{"compound": "WMo₂(001) surface", "space_group": "Fmmm", "system": "20.2 Å thick film", "method": "PBE", "average DOS within approximately ±0.2 eV of the Fermi level [states/eV per atom]": 0.731}